Calculated properties

Within optB88-vdW, IrZn2 (space group Fm-3m) is found to have an electronic DOS in a window of about ±0.2 eV centered on the Fermi energy of 0.336 states/eV per atom and an average Fermi velocity of 7.118 10⁵ m/s.
Within GGA-PBEsol, orthorhombic NbZrTa2N4 (space group Pmm2) (lattice fixed to that of HfZrTa2N4) is found to have an electronic DOS in a window of about ±0.2 eV centered on the Fermi energy of 0.327 states/eV per atom.
Within GAM, hexagonal LaRh3Al2 (space group P6/mmm) (lattice fixed to that of LaAg3Al2) (remark: doubtful) is found to have an electronic DOS in a window of about ±0.2 eV centered on the Fermi energy of 0.942 states/eV per atom.
Within GGA-PBEsol, cubic MnRhTe (space group F-43m) is found to have an electronic DOS in a window of about ±0.2 eV centered on the Fermi energy of 0.423 states/eV per atom, an average Fermi velocity of 4.881 10⁵ m/s, a DOS spin polarization near E_F of 93.77 %, a Voigt–Reuss–Hill shear modulus of 27.50 GPa, an E_VRH of 76.99 GPa and a stiffness matrix element C11 of 155.9 GPa.
Within r²SCAN, tetragonal SnTe3 (space group P4/mmm) (remark: doubtful: the k-mesh, or the interpolation on it, may be too coarse) is found to have an electronic DOS in a window of about ±0.2 eV centered on the Fermi energy of 0.466 states/eV per atom and an average Fermi velocity of 10.27 10⁵ m/s.
tetragonal Mg4PdAl (space group I422) was studied in BLYP+SOC, where its electronic DOS in a window of about ±0.2 eV centered on the Fermi energy equals 0.333 states/eV per atom.
Within r2SCAN+SOC, TaMoIrPt (space group Pmmm) is found to have an electronic DOS in a window of about ±0.2 eV centered on the Fermi energy of 0.462 states/eV per atom and an average Fermi velocity of 6.489 10⁵ m/s.
Within optB86b-vdW, monoclinic ZrIr2SSe5 (space group Cm) (pressure: 3 GPa) is found to have an electronic DOS in a window of about ±0.2 eV centered on the Fermi energy of 0.470 states/eV per atom.